| Formula | Space group | Case | Functional | Magnetic moment per atom [μB/atom] |
|---|---|---|---|---|
| Mn5FeCo6(010) slab | Cmmm | d_slab = 17.9 Å | PBEsol | 2.1 |